When the gas-phase reaction MoH2Cp2 + Si(OCH3)(OSiH3)3 → MoH(CH3O)Cp2 + SiH(OSiH3)3 (second reactant: a molecular model of a methoxy group; surface modeled: silica) is calculated with PW6B95-D3(BJ)//ωB97X-D3(BJ) (remark: not checked against measurements), the 298 K activation enthalpy for the singlet channel measured from the separated-reactant asymptote is 162.1 kJ/mol. We ran ωB97M-V//ωB97X-D3(BJ) on the vapor-phase ligand metathesis of SiHCl3 with SiF4 giving SiCl3F and SiHF3 (remark: not checked against measurements) and found that its 298 K activation enthalpy for the singlet channel measured from the separated-reactant asymptote is 185.1 kJ/mol. When the gas-phase protolysis SiHI2OCH3 + CH3OH → SiI2(OCH3)2 + H2 is calculated with PW6B95-D3(BJ)//ωB97X-D3(BJ) (remark: the same calculation in ωB97M-V missed its lab check on activation energies), the 298 K activation enthalpy for the singlet channel measured from the separated-reactant asymptote is 105.6 kJ/mol. When the gas-phase protolysis MnCp2 + PH3 → Mn(PH2)Cp + CpH is calculated with ωB97M-V//ωB97X-D3(BJ) (remark: this method missed its lab check on activation energies; a ground state's spin is unsure), the activation enthalpy at 298 K (from separated reactants, sextet path) is 102.2 kJ/mol.